SevenNet-0 (machine-learned potential) run on Hf2 Sc9 Zr1 (Immm, no. 71) finished: V/N = 23.7 A^3/atom